K₂Sb₄S₇ (C2/c, no. 15)
functional: DFT-r2SCAN
calculated density: 3.59 g/cm^3
energy above the lowest-energy combination of other phases: -5 meV/atom
cohesive energy Ec: 3.17 eV/atom

TlBi₇Ge₆O₂₄ (R3, no. 146)
functional: r2SCANh
magnetization M: 0.00 μB per atom

NbGaSi (Cmcm, no. 63), (010) face
functional: RPA, on RPBE's structures
CO adsorption energy E_ads calculated within the random-phase approximation (RPA): -0.90 eV

Tl₃Mo₁₀O₃₀ (C2/m, no. 12)
functional: DFT-r2SCAN
volume per atom: 14.6 Å3/atom

ZrVGe (I4/mmm, no. 139)
functional: DFT-PBEsol
B0: 160 GPa

PtSc₇Hf₁₆N₁₆ (Fmmm, no. 69), spin polarization neglected
functional: DFT-r2SCAN
calculated density: 10.63 g/cm^3
cohesive energy Ec: 6.80 eV/atom
density of states at the Fermi energy: 0.389 per eV per atom

Ni₅(TeO₃)₄Br₂ (C2/c, no. 15), scheme: MBD-FI, parts: layers
functional: HSE06+TS (on r2SCAN+U+rVV10's structures)
interlayer binding energy at the HSE06+TS level: 27.3 meV/Å^2

Zr8Pd3Ag (P4/mmm)
functional: DFT-r2SCAN
E_form: -0.39 eV/atom

CuGeAsTe (R3m, no. 160), (0001) face
functional: r2SCAN+rVV10
γ_surf: 0.59 J/m²

HfPd7P2 (I4/mmm)
functional: DFT-r2SCAN
E_form: -0.66 eV/atom

Gd₃B₂N₄ (Immm, no. 71), (121) face
functional: DFT-r2SCAN
workfunction: 2.15 eV

Cu₅Ge₂Se₇ (C2, no. 5)
functional: DFT-r2SCAN
E_form: -0.31 eV/atom